amorphous multicomponent oxide with In, Ga and Zn cations in a mole ratio of 3:1:1, O atom (bonded to 3 In at 2.09 to 2.15 Å), sample 5, generated by quenching, no defect introduced by HSE06 on r2SCAN geometries (remark: such values missed their lab check; a learned potential made the glass) -> quadrupole coupling C_Q of ¹⁷O 4.95 MHz